Calculated properties

| crystal | system | theory | remark | result |
|---|---|---|---|---|
| clean tungsten (110) surface | (cyclopentadienyl)tris(dimethylamido)hafnium adsorbed on a full inhibitor layer of (dimethylamino)dimethyl(octyl)silane (bound by SiMe2(nOct)(NMe2) → SiC11H26N* + CH3*; 1.3 per nm²), less one molecule per cell,, surface cell area 1.48 nm², p = 10 Pa | transition-state theory on optB88-vdW//r²SCAN+rVV10 | not checked against measurements; the inhibitors move aside, over an unknown barrier; with estimated vibrations | log10(θ) at adsorption-desorption equilibrium for the intact molecule, 250 °C, reactions ignored -1.0 |
| bare Cu(111) | tricarbonyl(trimethylenemethane)ruthenium adsorbed on a full inhibitor layer of 1,3-diisopropylimidazol-2-ylidene (bound by IiPr → IiPr*; 1.3 per nm²), 1.48 nm² cell, gas at 10 Pa | transition-state theory on optB88-vdW//r²SCAN+rVV10 | not checked against measurements; with estimated vibrations | log10(θ) at adsorption-desorption equilibrium for the intact molecule, 250 °C, reactions ignored -8.3 |
| rutile SnO₂(110), hydroxylated (terminal OH: 4.7 nm⁻², bridging OH: 4.7 nm⁻²) | tetrakis(dimethylamido)hafnium adsorbed on a full inhibitor layer of (dimethylamino)trimethylsilane (bound by SiMe3(NMe2) + H* → SiC3H9* + C2H7N; 2.3 per nm²), less one molecule per cell,, surface cell area 1.29 nm², p = 10 Pa | transition-state theory on r²SCAN+rVV10 | not checked against measurements; sensitive to the slab's thickness; with estimated vibrations | log10(θ) at adsorption-desorption equilibrium for the intact molecule, 250 °C, reactions ignored -5.5 |
| a-MoO₃ surface (4.1 OH nm⁻²) representing the native oxide of molybdenum | bis(ethylcyclopentadienyl)ruthenium adsorbed on a full inhibitor layer of butanethiol (bound by BuSH + OH* → C4H9S* + H2O; 4.1 per nm²), surface cell area 1.46 nm², p = 10 Pa | transition-state theory on rev-vdW-DF2//r²SCAN+rVV10 | not checked against measurements; one patch of a glass that a learned potential made; with estimated vibrations | log10(θ) at adsorption-desorption equilibrium for the intact molecule, 250 °C, reactions ignored -7.2 |
| O-terminated TiN(111) with 1 ML O on the sites of the next N layer and H on 1/3 of the O atoms | bis(acetylacetonato)dioxomolybdenum adsorbed, surface cell area 1.62 nm², p = 10 Pa | transition-state theory on optB88-vdW//r²SCAN+rVV10 | not checked against measurements; includes a rearrangement of the surface | log10(θ) at adsorption-desorption equilibrium for the intact molecule, 250 °C, reactions ignored -0.2 |
| methylated amorphous SiO2 (a model of SiOCH), with 2.8 Si-CH3 and 1.4 OH per nm², carrying the product of O-H* + Mo(cht)(CO)3 → O-Mo(CO)3(cht·H)* | H2 adsorbed, surface cell area 1.45 nm², p = 10 Pa | transition-state theory on HSE06-D3(BJ)//r²SCAN+rVV10 | not checked against measurements; one patch of a glass that a learned potential made; the precursor's own reaction is doubtful; the slab may have a lower form | log10(θ) at adsorption-desorption equilibrium for the intact molecule, 250 °C, reactions ignored -7.7 |
| clean CoSi₂(111) whose top three atomic planes are Si, Co and Si, in that order | tetrakis(dimethylamido)hafnium adsorbed on a full inhibitor layer of (dimethylamino)trimethylsilane (bound by SiMe3(NMe2) → SiC5H14N* + H*; 2.7 per nm²), surface cell area 1.10 nm², p = 10 Pa | transition-state theory on r²SCAN+rVV10 | not checked against measurements; with estimated vibrations | log10(θ) at adsorption-desorption equilibrium for the intact molecule, 250 °C, reactions ignored -8.9 |
| aminated monoclinic HfO2(001), with 3.8 bridging NH2 and 3.8 bridging OH per nm² | HfCl4 adsorbed on a full inhibitor layer of aniline (bound by aniline + NH2* → C6H6N* + NH3; 3.8 per nm²), less one molecule per cell,, 1.06 nm² cell, gas at 10 Pa | transition-state theory on optB88-vdW//r²SCAN+rVV10 | not checked against measurements; the slab has a lower form; with estimated vibrations | log10(θ) at adsorption-desorption equilibrium for the intact molecule, 250 °C, reactions ignored 0.0 |
| bare W-terminated (0001) surface of WC | HfCl4 adsorbed on a full inhibitor layer of aniline (bound by aniline → C6H6N* + ½ H2; 3.4 per nm²), less one molecule per cell,, surface cell area 0.88 nm², p = 10 Pa | transition-state theory on rev-vdW-DF2//r²SCAN+rVV10 | not checked against measurements; the layer has a lower form; with estimated vibrations | log10(θ) at adsorption-desorption equilibrium for the intact molecule, 250 °C, reactions ignored 0.0 |
| clean cobalt (0001) surface | bis(ethylcyclopentadienyl)ruthenium adsorbed on a full inhibitor layer of trimethoxy(propyl)silane (bound by Si(nPr)(OMe)3 → SiC6H15O3* + ½ H2; 1.4 per nm²), surface cell area 1.47 nm², p = 10 Pa | transition-state theory on rev-vdW-DF2//r²SCAN+rVV10 | not checked against measurements; the inhibitors move aside, over an unknown barrier; with estimated vibrations | log10(θ) at adsorption-desorption equilibrium for the intact molecule, 250 °C, reactions ignored -7.7 |
| clean ruthenium (0001) surface | tricarbonyl(trimethylenemethane)ruthenium adsorbed on a full inhibitor layer of 1-hexene (bound by BuCHCH2 → C6H11* + ½ H2; 4.4 per nm²), surface cell area 1.57 nm², p = 10 Pa | transition-state theory on r²SCAN+rVV10 | not checked against measurements; with estimated vibrations | log10(θ) at adsorption-desorption equilibrium for the intact molecule, 250 °C, reactions ignored -9.2 |
| amorphous WO3 with 4.1 OH per nm² (a model of tungsten's native oxide), carrying the product of O-H* + Ru(dmbd)(CO)3 → O-Ru(CO)3(dmbd·H)* | H2 adsorbed, surface cell area 1.46 nm², p = 10 Pa | transition-state theory on optB88-vdW//r²SCAN+rVV10 | not checked against measurements; one patch of a glass that a learned potential made | log10(θ) at adsorption-desorption equilibrium for the intact molecule, 250 °C, reactions ignored -7.3 |
| bare amorphous Al₂O₃ substrate | HfCl4 adsorbed on a full inhibitor layer of aniline (bound by aniline → C6H6N* + H*; 2.7 per nm²), surface cell area 1.11 nm², p = 10 Pa | transition-state theory on HSE06-D3(BJ)//r²SCAN+rVV10 | not checked against measurements; one patch of a glass that a learned potential made; with estimated vibrations | log10(θ) at adsorption-desorption equilibrium for the intact molecule, 250 °C, reactions ignored -1.0 |
| clean iridium (111) surface | MoO2Cl2 adsorbed on a full inhibitor layer of butanethiol (bound by BuSH → C4H9S* + ½ H2; 5.7 per nm²), less one molecule per cell,, surface cell area 1.59 nm², p = 10 Pa | transition-state theory on rev-vdW-DF2//r²SCAN+rVV10 | not checked against measurements; the adsorbed precursor is ionized, so this holds only at about one per cell; with estimated vibrations | log10(θ) at adsorption-desorption equilibrium for the intact molecule, 400 °C, reactions ignored -7.3 |
| clean tantalum (110) surface | bis(ethylcyclopentadienyl)ruthenium adsorbed on a full inhibitor layer of aniline (bound by aniline → C6H6N* + ½ H2; 2.4 per nm²), less one molecule per cell,, surface cell area 1.23 nm², p = 10 Pa | transition-state theory on optB88-vdW//r²SCAN+rVV10 | not checked against measurements; with estimated vibrations | log10(θ) at adsorption-desorption equilibrium for the intact molecule, 250 °C, reactions ignored 0.0 |
| GaN(0001) fully covered by OH and H₂O in a 3:1 ratio, one per top Ga site | Mo(CO)6 adsorbed, surface cell area 1.05 nm², p = 10 Pa | transition-state theory on ωB97M-V//r²SCAN+rVV10 | not checked against measurements; the polar slab has an unscreened field; the slab has a lower form | log10(θ) at adsorption-desorption equilibrium for the intact molecule, 250 °C, reactions ignored -9.4 |
| amorphous Ta2O5 with 4.7 OH per nm², carrying the product of O-H* + Ru(acac)2(CO)2 → O-Ru(acac)(CO)2* + Hacac | H2 adsorbed, surface cell area 1.27 nm², p = 10 Pa | transition-state theory on ωB97M-V//r²SCAN+rVV10 | not checked against measurements; one patch of a glass that a learned potential made; the precursor's own reaction is doubtful; the reference surface relaxed to a lower form; the slab has a lower form | log10(θ) at adsorption-desorption equilibrium for the intact molecule, 250 °C, reactions ignored -7.1 |
| Si(100)-2×1 fully covered by H–Si–Si–OH dimers with the same orientation along the row | tetrakis(ethylmethylamido)hafnium adsorbed, surface cell area 1.18 nm², p = 10 Pa | transition-state theory on HSE06-D3(BJ)//r²SCAN+rVV10 | not checked against measurements; crowded by its periodic images | log10(θ) at adsorption-desorption equilibrium for the intact molecule, 250 °C, reactions ignored -6.4 |
| clean molybdenum (110) surface | Si(NCO)4 adsorbed on a full inhibitor layer of aniline (bound by aniline → C6H6N* + ½ H2; 2.6 per nm²), surface cell area 1.54 nm², p = 10 Pa | transition-state theory on rev-vdW-DF2//r²SCAN+rVV10 | not checked against measurements; with estimated vibrations | log10(θ) at adsorption-desorption equilibrium for the intact molecule, 250 °C, reactions ignored -8.4 |
| bare cubic TaN(100), distorted | tetrakis(ethylmethylamido)hafnium adsorbed, 1.54 nm² cell, gas at 10 Pa | transition-state theory on r²SCAN+rVV10 | not checked against measurements; a structure isn't fully relaxed; the ideal slab's distortion is peculiar to this cell | log10(θ) at adsorption-desorption equilibrium for the intact molecule, 250 °C, reactions ignored 0.0 |
| amorphous Si2N2O with 1.7 NH2, 3.4 OH and 3.4 NH per nm² | MoCl5 adsorbed, 1.18 nm² cell, gas at 10 Pa | transition-state theory on HSE06-D3(BJ)//r²SCAN+rVV10 | not checked against measurements; includes a surface proton's move; one patch of a glass that a learned potential made; the slab has a lower form | log10(θ) at adsorption-desorption equilibrium for the intact molecule, 250 °C, reactions ignored -0.1 |
| amorphous InGaZnO₄ with 6.9 OH per 100 Å² of surface | bis(ethylcyclopentadienyl)ruthenium adsorbed on a full inhibitor layer of aniline (bound by aniline + OH* → C6H6N* + H2O; 4.3 per nm²), surface cell area 1.16 nm², p = 10 Pa | transition-state theory on rev-vdW-DF2//r²SCAN+rVV10 | not checked against measurements; one patch of a glass that a learned potential made; the slab has a lower form; with estimated vibrations | log10(θ) at adsorption-desorption equilibrium for the intact molecule, 250 °C, reactions ignored -8.8 |
| hydroxylated (0001) surface of wurtzite ZnO with 5.6 bridging OH groups per nm² | tetrakis(dimethylamido)hafnium adsorbed on a full inhibitor layer of aniline (bound by aniline + OH* → C6H6N* + H2O; 4.9 per nm²), less one molecule per cell,, surface cell area 1.44 nm², p = 10 Pa | transition-state theory on HSE06-D3(BJ)//r²SCAN+rVV10 | not checked against measurements; the polar slab has an unscreened field; with estimated vibrations | log10(θ) at adsorption-desorption equilibrium for the intact molecule, 250 °C, reactions ignored -8.8 |